Simulation summary

When AuPt2PdMg4 [R-3m] is calculated with r²SCAN, the states at Fermi level with spin-orbit coupling is 0.33 per eV per atom.

We ran r²SCAN on Ta4InS8 [P6_3/mmc] and found that its interband ε2 (3 eV) is 6.3 and its interband ε2 (5 eV) is 10.

When Ta2MoSeS5 [Cm] is calculated with r2SCAN+rVV10, the elastic constant (C44) is 12.1 GPa, the elastic constant (C55) is 13.4 GPa, the elastic constant (C66) is 72.2 GPa, the elastic constant (C15) is -3.3 GPa, the elastic constant (C25) is 3.6 GPa and the elastic constant (C35) is -0.4 GPa.

We ran r²SCAN on PrP2 [P2_1/c] and found that its states at the Fermi level per eV per atom of its element (Pr 5d) is 0.048 and its states at the Fermi level per eV per atom of its element (P 3p) is 0.025.

When FrCl4F [C2/m] is calculated with r2SCAN+rVV10, the electrons per atom (filled shells, Cl 3p) is 4.9, the band centre from the valence band top (filled shells, Cl 3p) is -2.04 eV, the electrons per atom (filled shells, F 2p) is 5.6 and the band centre from the valence band top (filled shells, F 2p) is -1.49 eV.

We ran r2SCAN+U on CrAg3F8 [C222] and found that its net moment is 0.00 μB/atom.

We ran r²SCAN on BaLiNaGeS4 [I-4] and found that its band centre from the valence band top (filled shells, S 3p) is -1.52 eV.

When half-Heusler NiTbSb [F-43m] is calculated with r2SCAN shifted to the HSE06 gap (remark: 4f levels left out), the refractive index at long wavelengths is 4.00, the electronic permittivity is 16.0, the refractive index at 589 nm is 4.42, the onset of direct absorption at 1 per μm is 1.54 eV, the computed onset above band gap is 1.08 eV and the onset of direct absorption at 10 per μm is 1.58 eV.

When Ti4MnAl3 [P4/mmm] is calculated with r²SCAN, the resistivity times mean free path along worst axis is 35.3 ×10⁻¹⁶ Ω m² and the spin polarisation of current is 2 %.

When Ta2K3AsS11 [Cc] is calculated with r²SCAN, the mean Bader charge (K) is 0.86 e, the mean Bader charge (Ta) is 2.11 e, the mean Bader charge (As) is 0.78 e and the mean Bader charge (S) is -0.69 e.

When Cm2Tc2O7 [Fd-3m] is calculated with r²SCAN, the largest spin moment within a sphere is 6.29 μB and the best other order less best altermagnet is -4.1 meV per magnetic atom.

When NbCrO4 [P2/c] is calculated with r2SCAN+U, the Neel temperature is 21 K, the mean field temperature is 34 K, the Curie Weiss temperature is 15 K, the magnon bandwidth is 9.4 meV, the fastest magnon speed is 1.2 km/s and the slowest magnon speed is 0.93 km/s.

We ran r2SCAN+U on AlMn2YSr2O7 [Ima2] and found that its quadrupole coupling size (Al) is 9.46 MHz and its highest NQR line (Al) is 2.84 MHz.

We ran r²SCAN on PuUK2O6 [Fm-3m] and found that its computed least direct gap is 1.03 eV and its computed band gap with spin-orbit coupling is 0.68 eV.

When AlGa2Zn3 [P6_3/mmc] is calculated with r²SCAN, the width of hyperbolic range is 0.00 eV and the mean interband ε2 from 800 to 2500 nm is 119.

When Pd5AuSn3 [P63/mcm] is calculated with r²SCAN, the nearest neighbours (Pd–Sn) is 2.63 Å, the nearest neighbours (Pd–Au) is 2.79 Å and the nearest neighbours (Pd–Pd) is 2.83 Å.

When BaPbGa4O8 [Imm2] is calculated with r2SCAN shifted to the HSE06 gap, the refractive index at 589 nm (along a) is 1.91, the refractive index at 589 nm (along b) is 1.94 and the refractive index at 589 nm (along c) is 1.93.

When Ga2CuPdSc4 [R-3m] is calculated with r²SCAN, the field gradient Vzz (Pd) is 0.10 ×10²¹ V/m², the field gradient's asymmetry (Pd) is 0.00, the quadrupole coupling size (Pd) is 1.55 MHz, the highest NQR line (Pd) is 0.466 MHz, the field gradient Vzz (Cu) is -0.20 ×10²¹ V/m² and the field gradient's asymmetry (Cu) is 0.00.

When LaSe2F [Cm] is calculated with r2SCAN+SOC, the r2SCAN gap with the coupling is 0.37 eV.

We ran r2SCAN+U on Ni2ZnHgF8 [Cmmm] and found that its computed least direct gap is 2.98 eV and its computed band gap with spin-orbit coupling is 2.90 eV.

We ran r²SCAN on RhRuMgPu [F-43m] and found that its unscreened plasma energy of free electrons is 3.88 eV, its lowest plasmon is 14.10 eV, its sunlight absorbed by an opaque piece is 42 %, its daylight through a 10 nm film is 22 % and its mean interband ε2 from 800 to 2500 nm is 40.

When PtMnNi2O8 [P2/m] is calculated with r2SCAN+U, the nearest neighbours (Mn–O) is 1.89 Å, the nearest neighbours (Ni–O) is 1.90 Å and the nearest neighbours (Pt–O) is 1.92 Å.

We ran HSE on ZrCe2Cs2Se6 [C2/m] and found that its computed least direct gap is 2.72 eV.

We ran r2SCAN+U on Ag3Ni2F7 [I4/mmm] and found that its energy of formation is -1.72 eV/atom.

When InAuPdLa [R3m] is calculated with r²SCAN, the states at the Fermi level per eV per atom of its element (La 5d) is 0.86, the states at the Fermi level per eV per atom of its element (La 4f) is 0.091, the states at the Fermi level per eV per atom of its element (Pd 4d) is 0.27, the states at the Fermi level per eV per atom of its element (Au 5d) is 0.088, the states at the Fermi level per eV per atom of its element (In 5s) is 0.040 and the states at the Fermi level per eV per atom of its element (In 5p) is 0.80.

When TiSr2K4P4 [Cc] is calculated with r2SCAN+rVV10, the electrons per atom (filled shells, K 3p) is 6.0, the band centre from the valence band top (filled shells, K 3p) is -14.20 eV, the electrons per atom (filled shells, Ti 3d) is 2.8, the band centre from the valence band top (filled shells, Ti 3d) is -1.18 eV, the electrons per atom (filled shells, P 3p) is 4.6 and the band centre from the valence band top (filled shells, P 3p) is -1.00 eV.

When Nb3YS6 [P6_3/mcm] is calculated with r²SCAN, the electrons per atom (filled shells, Y 4d) is 1.7, the electrons per atom (filled shells, Nb 4d) is 4.2, the electrons per atom (filled shells, S 3p) is 4.5 and the band centre from the valence band top (filled shells, S 3p) is -4.37 eV.

We ran r2SCAN+rVV10 on SrLaPt [Pmmn] and found that its elastic constant (C44) is 10.6 GPa, its elastic constant (C55) is 13.8 GPa and its elastic constant (C66) is 17.9 GPa.

We ran r²SCAN on GaIn3Pt [C2/m] and found that its field gradient Vzz (Ga) is 8.84 ×10²¹ V/m², its field gradient's asymmetry (Ga) is 0.17, its quadrupole coupling size (Ga) is 36.5 MHz and its highest NQR line (Ga) is 18.4 MHz.

We ran r²SCAN on MoNbC [Fdd2] and found that its quadrupole coupling size (Mo) is 3.17 MHz, its highest NQR line (Mo) is 0.899 MHz, its field gradient Vzz (C) is -0.58 ×10²¹ V/m² and its field gradient's asymmetry (C) is 0.32.

When SeBr3Cl [Pmn21] is calculated with r2SCAN+rVV10, the electron density of states mass is 3.1 m_e, the effective density of conduction states at 300 K is 1.4e+20 per cm³, the distance to the next conduction band is 0.10 eV, the hole mass is 1.2 m_e, the hole density of states mass is 3.1 m_e and the effective density of valence states at 300 K is 1.4e+20 per cm³.

When Heusler InAu2Lu is calculated with r²SCAN, the permittivity at 633 nm (ε1) is -21 and the permittivity at 633 nm (ε2) is 11.